Calculated properties

Task: estimate the GGA-PBEsol result for scheelite-type AgTcO4 in I41/a (remark: doubtful: it includes the strain energy of another functional's geometry).
Answer: E_form -1.10 eV per atom

Q: What does rev-vdW-DF2 give for MoW2Ge3Si3 in Cm, #8 (remark: doubtful: it includes the strain energy of another functional's geometry)?
A: The E_form is -0.17 eV per atom.

Q: What does PET-OMAD-S (machine-learned potential) give for CdBi2S4 in I-42d, #122?
A: The E_form is -0.41 eV per atom.

Q: What does DFT-LDA give for ordered In0.125Ga0.375Al0.5 in Pm, #6 (remark: doubtful: it includes the strain energy of another functional's geometry)?
A: The E_form is 0.09 eV per atom.

Q: What does PET-OMAD-S (machine-learned potential) give for ordered Ta0.5Nb0.5N in Pc, #7?
A: The E_form is -1.30 eV per atom.

Task: estimate the r²SCAN+D3(BJ) result for ordered Cd0.5Hg0.5I2 in P-4m2, #115.
Answer: E_form -0.76 eV per atom

Task: estimate the PET-OMat-S (machine-learned potential) result for InGaAl4N6 in Cm.
Answer: E_form -1.01 eV per atom

Q: What does GGA-PBEsol give for InGaAlAsSb2 in C222?
A: The E_form is 0.02 eV per atom.